| Compound | Functional | Remark | Thermochemical threshold Eth(0 K) [eV] |
|---|---|---|---|
| non-resonant production of the fragment ion pair B⁺ + OH⁻ by electron impact on gaseous B(OH) | CCSD(T)//ωB97X-D3(BJ) | not checked against measurements | 13.14 |